Computed values

rhombohedral La$_6$CmO$_{12}$ (No. 148) / DFT-r2SCAN / formation energy -3.41 eV/atom
orthorhombic Rh$_3$Bi$_{14}$ (No. 70) / r2SCAN+rVV10 / states at the Fermi level per eV per atom of its element (Rh 4d) 0.44 / states at the Fermi level per eV per atom of its element (Bi 6s) 0.038 / states at the Fermi level per eV per atom of its element (Bi 6p) 0.37
monoclinic Rb$_3$H$_3$P$_2$O$_8$ (No. 12) / DFT-r2SCAN / electron density of states mass 0.48 m_e / effective density of conduction states at 300 K 8.3e+18 per cm³ / distance to the next conduction band 1.99 eV / hole mass 6.9 m_e / hole density of states mass 13 m_e / effective density of valence states at 300 K 1.2e+21 per cm³
tetragonal Ba$_{11}$Os$_4$O$_{24}$ (No. 88) / DFT-r2SCAN / shear modulus 37.8 GPa / Young's modulus 99.7 GPa / Poisson ratio 0.32 / density 7.02 g/cm³ / hydrostatic bulk modulus 92.0 GPa / universal anisotropy index 0.01